First-principles data

| compound | case | method | remark | ΔE_seg of the lowest-energy segregation site vs. the most stable bulk Ir site (negative = favourable) [eV] |
|---|---|---|---|---|
| C-doped Σ5 (210)[001] symmetric tilt grain boundary in fcc Ir | number of solute atoms per unit GB area = 1.21 nm⁻² | r²SCAN | this method missed its lab check | -1.70 |